{"compound": "C₁₆H₂₀Gd₂O₂₀S₂", "space_group": "P1̄, no. 2", "method": "r2SCAN+rVV10", "Gd 5d PDOS per atom integrated over occupied states": 1.1, "mean energy of the filled gadolinium 5d states measured from the valence band edge [eV]": -4.10, "Gd 4f PDOS per atom integrated over occupied states": 7.0, "mean energy of the filled gadolinium 4f states measured from the valence band edge [eV]": -2.67, "H 1s PDOS per atom integrated over occupied states": 0.5, "mean energy of the filled hydrogen 1s states measured from the valence band edge [eV]": -6.02}